Computed values

Crystal, Symmetry, System, Functional, Result
BaPtGa2, No. 166, -, HSE12s, electronic density of states near the Fermi level (within about 0.2 eV) 0.656 states/eV per atom; average band velocity magnitude at E_F 5.173 10⁵ m/s
YPd4CuGa2, No. 123, -, HSE06, electronic density of states near the Fermi level (within about 0.2 eV) 0.403 states/eV per atom
VGe, P213, on the lattice of RuGe, rSCAN, electronic density of states near the Fermi level (within about 0.2 eV) 0.491 states/eV per atom
ScHfAu2, No. 225, -, LAK, electronic density of states near the Fermi level (within about 0.2 eV) 0.811 states/eV per atom; average band velocity magnitude at E_F 4.682 10⁵ m/s
TiCu2Al3, Pm, -, LDA, electronic density of states near the Fermi level (within about 0.2 eV) 0.381 states/eV per atom
Sr2Mg2Zn2Si3Ge, No. 5, on the lattice of Sr2Mg2Au2Si3Ge, PBEsol, electronic density of states near the Fermi level (within about 0.2 eV) 0.321 states/eV per atom
MgLu2IrO6, No. 148, on the lattice of MgLu2CoO6, r2SCAN+rVV10, electronic density of states near the Fermi level (within about 0.2 eV) 0.397 states/eV per atom; spin polarization ratio near the Fermi energy -87.96 %; maximum local spin moment 0.489 μB
TaSiP, P4/nmm, on the lattice of TaSiAs, HSE06, electronic density of states near the Fermi level (within about 0.2 eV) 0.176 states/eV per atom
Cd2SnPbAs4, No. 121, -, r2SCAN+SOC, electronic density of states near the Fermi level (within about 0.2 eV) 0.086 states/eV per atom
AgZr3, No. 139, -, r²SCAN, electronic density of states near the Fermi level (within about 0.2 eV) 1.148 states/eV per atom; average band velocity magnitude at E_F 2.897 10⁵ m/s; direction-averaged ρλ 12.15 10⁻¹⁶ Ω m²; in-plane ρλ product 11.73 10⁻¹⁶ Ω m²; ρ_0λ along c 13.08 10⁻¹⁶ Ω m²
TiIrCu, No. 63, -, PBEsol, electronic density of states near the Fermi level (within about 0.2 eV) 0.401 states/eV per atom
H2I3, Fdd2, -, rVV10, electronic density of states near the Fermi level (within about 0.2 eV) 0.546 states/eV per atom
In2NBi, No. 129, -, HSE06, electronic density of states near the Fermi level (within about 0.2 eV) 0.349 states/eV per atom
SrMg2InSn, I4mm, +3.6% shear strain between [110] and [001], WC, electronic density of states near the Fermi level (within about 0.2 eV) 0.272 states/eV per atom
YGaSi2, No. 123, -, HSE06, electronic density of states near the Fermi level (within about 0.2 eV) 0.359 states/eV per atom
Ba3SnO, No. 221, on the lattice of Sr3SnO, PBEsol, electronic density of states near the Fermi level (within about 0.2 eV) 0.227 states/eV per atom
Ga2Al2N3P, No. 156, +2.4% uniaxial strain along [1-100], HISS, electronic density of states near the Fermi level (within about 0.2 eV) 0.009 states/eV per atom
La7Al, No. 225, on the lattice of La7In, PBEsol, electronic density of states near the Fermi level (within about 0.2 eV) 1.267 states/eV per atom
NbPtAl2, P4/mmm, +1.5% uniaxial strain along [001], MN15-L, electronic density of states near the Fermi level (within about 0.2 eV) 0.388 states/eV per atom; average band velocity magnitude at E_F 4.974 10⁵ m/s
Zn2PSe4, I-42m, -, r²SCAN, electronic density of states near the Fermi level (within about 0.2 eV) 0.429 states/eV per atom
Ir3Rh, Pm-3m, -, rSCAN, electronic density of states near the Fermi level (within about 0.2 eV) 1.021 states/eV per atom
TaW5, No. 65, -, r2SCAN+D3(BJ), electronic density of states near the Fermi level (within about 0.2 eV) 0.341 states/eV per atom
SrLaAgCu, No. 216, on the lattice of CaLaAgCu, WC, electronic density of states near the Fermi level (within about 0.2 eV) 0.737 states/eV per atom; average band velocity magnitude at E_F 4.174 10⁵ m/s
LiPtGa, No. 194, on the lattice of ZrPtGa, LDA, electronic density of states near the Fermi level (within about 0.2 eV) 0.347 states/eV per atom